First-principles data

* amorphous Ga-Zn oxide (Ga:Zn = 1:1), Zn atom (bonded to 4 O at 1.85 to 2.10 Å), defect-free, quenched sample 3: r2SCAN meta-GGA (remark: such values missed their lab check; a learned potential made the glass) C_Q (e²qQ/h) of ⁶⁷Zn 28.5 MHz, ηQ 0.77